Calculated properties

compound & symmetry & functional & maximum local magnetic moment [μ_B] & volume magnetization μ0M [T] & energetic preference for ferromagnetism over the lowest-lying alternative ordering [meV per magnetic atom] \\
\hline
TiCl₂F & Immm & r2SCAN & 0.64 & 0.00 & -24 \\